Simulation summary

When Y2Sc3InSb6 (Cm) is calculated with DFT (LDA) (remark: doubtful: it includes the strain energy of another functional's geometry), the formation enthalpy is -0.81 eV atom⁻¹.
When CGeSiSn (R3m) is calculated with DFT-PBE, the formation enthalpy is 0.37 eV atom⁻¹.